compound, space group, case, method, result, lab value
PdSe, "P63/mmc, hexagonal", uniaxial strain ε = +2% along [0001], r2SCAN, length of lattice vector a 3.804 Å; lattice parameter c 5.907 Å; density 8.319 g/cc; average nearest-neighbor distance 2.646 Å; d_min(Pd–first shell) 2.646 Å; largest Pd–ligand distance in the first coordination shell 2.954 Å, unstrained PdSe (P42/m): density 7.8 g/cm³
PtAgCuIn, "Pmmm, orthorhombic", -, SevenNet-l3i5 (machine-learned potential), bulk modulus K 126 GPa, -
Pt3Cd3ZnSn, "Pmm2, orthorhombic", -, PET-OMat-S (machine-learned potential), heat of formation -0.2 eV/atom, -
YScGaN3, "P3m1, trigonal", -, HSE03, calculated Eg^dir 2.718 eV, -
B2AsSb, "R3m, rhombohedral", uniaxial strain ε = +2% along [0001], MACE-MPA-0+D3(BJ) (machine-learned potential), strain energy 3.805 meV atom⁻¹; uniaxial tensile stress (negative in compression) 3.856 GPa, -
SnSi5C6, "P3m1, trigonal", -, PBEsol, me* 0.44 mₑ, -
ZnSnO2, "P4mm, tetragonal", -, PBE+D3(BJ), density 5.351 g/cc; average nearest-neighbor distance 2.076 Å; length of lattice vector a 3.888 Å; lattice parameter c 4.436 Å; Zn-site bond length averaged over the 4 nearest neighbours 2.021 Å, -
BaTiO3, Amm2, -, LDA, calculated bandgap 2.0 eV, BaTiO3 (P4mm): band gap 3.4 eV